- product complex of the gas-phase reaction Hf(CH3O)(MeCp)2(CH3) + Si(OH)(NH2)3 → Hf(OSi(NH2)3)(MeCp)2(CH3) + CH3OH, singlet; second reactant: a molecular model of a silanol on nitride; surface modeled: silicon nitride: PBE0-D3(BJ)//ωB97X-D3(BJ) (remark: not checked against measurements) H − H(separated reactants) at 298 K -60.8 kJ mol⁻¹
- pre-reaction complex of the gas-phase oxidative addition Ru(C₆H₆) + CH₃OH → RuH(C₆H₆)(CH₃O), triplet electronic state: PBE0-D3(BJ)//ωB97X-D3(BJ) (ωB97X-V for some structures) (remark: not checked against measurements) H − H(separated reactants) at 298 K -56.3 kJ mol⁻¹
- the reactant complex of the gas-phase reaction Hf(CH3O)(MeCp)2(CH3) + B(OH)(OSiH3)2 → Hf(OB(OSiH3)2)(CH3O)(MeCp)(CH3) + MeCpH, singlet; second reactant: a molecular model of boron's hydroxyl; surface modeled: silica; MeCpH: 1-methylcyclopentadiene: ωB97M-V//ωB97X-D3(BJ) (remark: not checked against measurements) H − H(separated reactants) at 298 K -69.1 kJ mol⁻¹
- the reactant complex of the gas-phase oxidative addition PtCl2(CO) + CH3OH → PtH(CH3O)Cl2(CO), singlet: ωB97M-V//ωB97X-D3(BJ) (remark: not checked against measurements) H − H(separated reactants) at 298 K -152.0 kJ mol⁻¹
- an intermediate of the gas-phase ligand exchange Rh(CH2CHCH2)(CO)2 + Al(CH3)3 → Rh(CH3)(CO)2 + Al(CH2CHCH2)(CH3)2, singlet, with both the old and the new bonds: PW6B95-D3(BJ)//ωB97X-D3(BJ) (remark: not checked against measurements) H − H(separated reactants) at 298 K -6.8 kJ mol⁻¹
- the reactant complex of the gas-phase ligand exchange Ir(acac)(CO)2 + AlCl3 → IrCl(CO)2 + Al(acac)Cl2, singlet; acac: acetylacetonate: PBE0-D3(BJ)//ωB97X-D3(BJ) (remark: not checked against measurements) H − H(separated reactants) at 298 K -102.3 kJ mol⁻¹
- product complex of the gas-phase reaction Hf(CH3O)3Cp + HOSiH2OSiH2OH → Hf(OSiH2OSiH2OH)(CH3O)2Cp + CH3OH, singlet; path: direct proton transfer from the second OH; second reactant: a molecular model of a pair of neighbouring silanols; surface modeled: silica: ωB97M-V//ωB97X-D3(BJ) (remark: not checked against measurements) H − H(separated reactants) at 298 K -103.4 kJ mol⁻¹
- reactant complex of the gas-phase ligand exchange Sn(N(CH3)2)4 + AlH3 → SnH(N(CH3)2)3 + AlH2(N(CH3)2), singlet spin state: ωB97M-V//ωB97X-D3(BJ) (remark: not checked against measurements) H − H(separated reactants) at 298 K -144.6 kJ mol⁻¹